crystal & experiment & theory & remark & result \\
\hline
KLaTe$_{2}$ (10$\bar{1}$4) deposited on AgI (110) & - & r2SCAN+rVV10 & - & W$_{sep}$ 0.46 J/m^2; shortest interfacial contact distance 2.73 Å; dipole-induced potential shift at the interface -1.03 eV \\
La$_{2}$SiO$_{5}$ (010) deposited on Ru (0001) & - & r2SCAN+rVV10 & an idealized interface; this method failed its lab check & static (relaxed-ion) inverse interfacial capacitance 0.0 m²/F; excess equivalent oxide thickness Δt$_{eq}$ with ions relaxed in the field 0.0 Å \\
Pd$_{3}$Sn/diamond (001) Schottky junction & - & DFT-r2SCAN & - & interface energy 4.85 J/m^2 \\
Ge (110) on top of ZnSe (110) & the interface of Ge with ZnSe: valence band offset = 1.4 eV (Ge's edge is the higher, Ge overlayer on f substrate, photoemission) & DFT-HSE06 & - & barrier height for holes going from Ge to ZnSe 1.55 eV \\